Simulation summary

[rVV10] Ti2Sn3S6Se4 (C2/m, no. 12): lattice parameter a = 13.66 Å, lattice constant b = 3.669 Å, lattice constant c = 14.32 Å, calculated density = 4.454 g cm⁻³, mean NN distance = 2.539 Å, cell angle beta (conventional cell) = 93.94 deg
[HSE06] KCuTe (P63/mmc, no. 194), V(Cu)^{×}, periodic cell with 24 atoms (remark: doubtful): calculated largest gap near E_F = 1.675 eV, total magnetic moment per cell = 0.000 Bohr magnetons, highest spin moment of any atom = 0.000 Bohr magnetons